Q: What does LDA give for MnIrBi3 (Cmmm)?
A: The computed band gap is 0.00 eV.

Task: estimate the HSE06+D3(BJ) result for S2Se5TeZr4 (P3m1) (-1.5% (0001) biaxial strain).
Answer: computed band gap 0.00 eV